Computed values

At the r2SCAN+rVV10 level, a (001)-oriented surface of yttrium nickel nitride Y2NiN2 [I4/mmm] (11.9 Å thick film) shows an average DOS within approximately ±0.2 eV of the Fermi level of 0.286 states/eV per atom.
According to HSE12s, Na on the Ag site (Na_Ag) in phi-AgIn2 [I4/mcm] (12.5% Na substitution) has an average DOS within approximately ±0.4 eV of the Fermi level of 0.364 states/eV per atom.
According to r2SCAN meta-GGA, the hafnium silver germanide HfAgGe2 [P4/nmm] has an average DOS within approximately ±0.2 eV of the Fermi level of 0.383 states/eV per atom.
At the WC level, Rh4Pt5Zn [P4/mmm] (remark: doubtful: it includes the strain energy of another functional's geometry) shows an enthalpy of formation of -0.12 eV per atom.
At the BEEF-vdW level, a (110)-oriented surface of Mg2Y3Ag intermetallic [P4/mmm] (7.8 Å thick film) shows a calculated E_g of 0.00 eV.
At the r2SCAN meta-GGA level, neutral Al on the Au site (Al_Au) (13-fold site) in SrMg2Au4Al intermetallic [R-3m] (periodic cell with 32 atoms) shows an average DOS within approximately ±0.4 eV of the Fermi level of 0.341 states/eV per atom.
At the DFT (PBEsol) level, a neutral native Pd interstitial (Pd_i) in Ba6PdAg5 intermetallic [C2/m] (periodic cell with 36 atoms) shows an average DOS within approximately ±0.4 eV of the Fermi level of 0.700 states/eV per atom.
According to HSE06 hybrid DFT, Ni on the Zr site (Ni_Zr) in monoclinic zirconia (sublattice concentration 1/8) has a substitutional energy of 10.69 eV.
According to HISS, As on the S site (As_S) in zirconium tin sulfide ZrSn2S6 [P-31m] (sublattice concentration 1/18) has a calculated widest band gap in the vicinity of the Fermi level of 1.294 eV, a calculated gap between the highest occupied and lowest unoccupied levels of 1.294 eV, a net spin magnetization integrated over the cell of 1 μ_B and a maximum spin magnetic moment on a single atom of 0.497 μ_B.
At the HSE06 hybrid DFT level, the lanthanum tantalum germanide LaTaGe [P4/nmm] shows an average DOS within approximately ±0.4 eV of the Fermi level of 0.575 states/eV per atom.
According to MS0, Zn on the Cd site (Zn_Cd) (site 2 of 3) in Cd3PCl3 [Pm] (sublattice concentration 1/12) (remark: doubtful: it includes the strain energy of another functional's geometry) has a substitutional energy of -0.11 eV.
According to DFT (PBEsol), Ta2V2CN3 [P3m1] has an average DOS within approximately ±0.2 eV of the Fermi level of 0.718 states/eV per atom, a G_Hill of 34.05 GPa, an E_Hill of 97.49 GPa, an elastic stiffness c11 of 264.6 GPa, an elastic stiffness c12 of 190.9 GPa and an elastic stiffness c13 of 223.0 GPa.
At the HSE06 hybrid DFT level, a (101)-oriented surface of Sr4Ca3 intermetallic [I4/mmm] (9.1 Å thick film) shows a workfunction of 2.60 eV.
At the r2SCAN+rVV10 level, the (100) surface of Fr2VOF5 [I4mm] (6.3 Å film) (remark: doubtful: it includes the strain energy of another functional's geometry) shows a surface formation energy of 0.20 J m⁻².
At the PBEsol+DMFT level, Ge on the Si site (Ge_Si) (site 3 of 7) in MoSi7C8 [P3m1] (14.3% Ge substitution) shows a maximum dynamically screened moment of a d shell in the paramagnetic state of 0.124 μ_B and a maximum equal-time d-shell moment of 1.745 μ_B.
At the HSE12 level, a (100)-oriented surface of hafnium titanium sulfide HfTiS4 [P21] (17.4 Å thick film) shows an ionization potential (IP) of 6.82 eV.
According to r2SCAN+rVV10, a (010)-oriented surface of calcium lead tin oxide Ca2PbSnO6 [P21/c] (11.6 Å thick film) has an electron affinity of 5.14 eV.
According to vdW-DF2, Ag on the Zn site (Ag_Zn) in calcium zinc antimonide CaZnSb2 [C2/m] (sublattice concentration 1/8) has a calculated gap between the highest occupied and lowest unoccupied levels of 0.000 eV.
According to MN12-SX, MgGeP2 [I-42d] has a calculated widest band gap in the vicinity of the Fermi level of 1.989 eV and a calculated gap between the highest occupied and lowest unoccupied levels of 1.989 eV. Experiment gives MgGeP2 (sphalerite, F-43m) a band gap of 2.0 eV.
At the HISS level, Mg6LaSc intermetallic [P4/mmm] shows an average DOS within approximately ±0.4 eV of the Fermi level of 0.416 states/eV per atom.
At the optPBE-vdW level, a neutral Ge vacancy defect (Vac_Ge) in barium nickel germanide Ba2NiGe [R3m] (periodic cell with 28 atoms) shows an average DOS within approximately ±0.4 eV of the Fermi level of 0.910 states/eV per atom.
According to r2SCAN meta-GGA, Pd on the Ni site (Pd_Ni) in Sc5Ni2Sn intermetallic [Fmmm] (sublattice concentration 1/8) has an average DOS within approximately ±0.4 eV of the Fermi level of 1.051 states/eV per atom.
According to HSE06 hybrid DFT, a (101)-oriented surface of FeCo2Al3 intermetallic [P4/mmm] (5.4 Å thick film) has an average DOS within approximately ±0.2 eV of the Fermi level of 0.117 states/eV per atom, a spin polarization around the Fermi energy of 68.19 % and a maximum spin magnetic moment on a single atom of 2.948 μ_B.
According to HSEsol+SOC, Bi2Sb4STe8 [Cm] (remark: doubtful: the gap is so narrow that the bands may be crossed or inverted) has a calculated min. direct gap of 0.174 eV.